Computed values

formula & case & functional & remark & gamma-surface energy (GSFE) [mJ/m²] \\
\hline
midpoint of the 1/6[11-2](111) slip path in a random fcc Ir0.667Ru0.333 alloy & no segregation & PBEsol on r2SCAN geometries & not checked against measurements & 752 \\
midpoint of the 1/6[11-2](111) slip path in a random fcc Ir0.5Pt0.5 alloy & no segregation & PBEsol on r2SCAN geometries & not checked against measurements & 443 \\
the midpoint of the slip by 1/6[11-2] on (111) in a random fcc Ag0.917Cu0.083 alloy & without segregation & r2SCAN & not checked against measurements & 97.2 \\
midpoint of the 1/6[11-2](111) slip path in a random fcc Au0.75Pd0.25 alloy & no segregation & PBEsol on r2SCAN geometries & not checked against measurements & 150 \\